DFT results

Q: What does scalar-relativistic r²SCAN give for a two-atom system of uncharged Cl and Nb in free space (most stable electronic state found)?
A: The energy of the highest occupied orbital at an internuclear distance of 0.25 Å is -5.21 eV, the energy of the highest occupied orbital at an internuclear distance of 0.3 Å is -5.04 eV, the energy of the highest occupied orbital at an internuclear distance of 0.35 Å is -4.73 eV, the energy of the highest occupied orbital at an internuclear distance of 0.4 Å is -3.76 eV, the energy of the highest occupied orbital at an internuclear distance of 0.45 Å is -3.69 eV and the energy of the highest occupied orbital at an internuclear distance of 0.5 Å is -3.74 eV.

Q: What does scalar-relativistic r²SCAN give for a two-atom system of uncharged S and Ca in free space (most stable electronic state found)?
A: The energy of the highest occupied orbital at an internuclear distance of 1 Å is -2.88 eV, the energy of the highest occupied orbital at an internuclear distance of 1.1 Å is -2.17 eV, the energy of the highest occupied orbital at an internuclear distance of 1.2 Å is -2.97 eV, the energy of the highest occupied orbital at an internuclear distance of 1.3 Å is -2.74 eV, the energy of the highest occupied orbital at an internuclear distance of 1.4 Å is -3.15 eV and the energy of the highest occupied orbital at an internuclear distance of 1.5 Å is -2.85 eV.